First-principles data

Hf2VS2Se4 (space group #5) was studied in rVV10, where its magnetic moment per atom equals 0.1 μB per atom.

Within HSE06 hybrid DFT, ZnAlGa2Fe8 (space group #2) is found to have a magnetic moment per atom of 1.8 μB per atom.

VNi3 (space group I4/mmm) (on the lattice of TaNi3) was studied in WC, where its magnetic moment per atom equals 0.0 μB per atom.

vanadium disulfide (VS2) (space group #186) was studied in rVV10, where its magnetic moment per atom equals 0.2 μB per atom.

Within DFT (PBEsol), MnAg2 (space group P4/nmm) (remark: not the ground state) is found to have a magnetic moment per atom of 1.1 μB per atom.

Within r²SCAN0, FeRbS2 (space group #15) is found to have a magnetic moment per atom of 0.0 μB per atom.

Within r2SCAN meta-GGA, PtNO2F6 (space group #65) (at 1.5 GPa) is found to have a magnetic moment per atom of 0.1 μB per atom.

Co4AgNb (space group #216) (on the lattice of NbAgCu4) was studied in WC, where its magnetic moment per atom equals 0.6 μB per atom.

Sn2PtEuSi (space group #107) was studied in LDA+U, where its magnetic moment per atom equals 1.4 μB per atom.

Within PBEsol+U, NiCs2F5 (space group #123) (-1.2% uniaxial strain along [001]) is found to have a magnetic moment per atom of 0.0 μB per atom.

Within HSE06 hybrid DFT, NiK2F2Br2 (space group #12) is found to have a magnetic moment per atom of 0.3 μB per atom.

Within TM, Cu3Au-type Ni3Mn (+0.8% biaxial strain in the (001) plane) is found to have a magnetic moment per atom of 1.3 μB per atom. Experimentally, unstrained Ni3Mn (Cu3Au type (L1_2), Pm-3m) has a saturation moment per atom of 1.02 μB.

Within HSE06 hybrid DFT, MnPb (space group P213) is found to have a magnetic moment per atom of 2.1 μB per atom.

Within HSE06 hybrid DFT, B2 FeCo (space group #221) (-1.2% biaxial strain in the (110) plane) is found to have a magnetic moment per atom of 2.5 μB per atom. Experiment gives unstrained FeCo (Pm-3m) a saturation moment per atom of 2.5 μB (0 K).

Within SCAN+rVV10, TiNaSe2 (space group #119) is found to have a magnetic moment per atom of 0.2 μB per atom.

Within mBEEF, Ni2Co (space group #139) (-0.5% biaxial strain in the (001) plane) is found to have a magnetic moment per atom of 1.1 μB per atom.